Calculations on Hg5STe4 (Imm2) with PET-MAD-S 1.6 (machine-learned potential) yield an E$_{form}$ of -0.20 eV/atom.

Calculations on the (11-20) surface of Zn2SeTe (P3m1) (6.2 Å film) with PBE yield a computed band gap of 2.17 eV. Experimentally, bulk ZnSe0.5Te0.5 (alloy, F-43m) has a band gap of 2.3 eV.

Calculations on neutral interstitial arsenic in Al$_{2}$AsBi (P3m1, trigonal) (pure-element reservoirs, 36-atom supercell) with AM05 (remark: doubtful: it includes the strain energy of another functional's geometry) yield an energy of formation of 1.05 eV.

Calculations on a boron dopant on a nitrogen site (site 7 of 8) in ordered Ta$_{1.5}$Nb$_{1.5}$VN$_{4}$ (P3m1, trigonal) (12.5% B-doped) with rSCAN yield a near-Fermi-level density of states (DOS, window half-width ≈ 0.4 eV) of 0.224 states/eV per atom.

Calculations on the (111) face of niobium (Nb) (6.7 Å thick) with LDA yield a near-Fermi-level density of states (DOS, window half-width ≈ 0.2 eV) of 1.068 states/eV per atom.

Calculations on a gamma-CuTi-type AgTi(110) slab (4.1 Å thick) with PET-OMat-S (machine-learned potential) yield a γ$_{surf}$ of 1.43 J m-2.

With PBEsol, we obtain for an ordered Ga$_{0.75}$Al$_{0.25}$As(11$\bar{2}$0) slab (R3m, rhombohedral) (10.0 Å thick) a γ$_{surf}$ of 0.73 J m-2.

With PBE, we obtain for a Si$_{3}$C(11$\bar{2}$0) slab (R3m, rhombohedral) (6.8 Å thick) a vacuum work function of 4.75 eV.